Calculated properties

* LiBeAs in P4/nmm, (100) surface, 11.3 Å film: HSE06@PBE theoretical band-gap energy 1.84 eV
* CaF2-type cobalt disilicide, neutral silicon antisite on the cobalt site, 24-atom cell, Co-rich: MACE-MPA-0 (machine-learned potential) formation energy 3.65 eV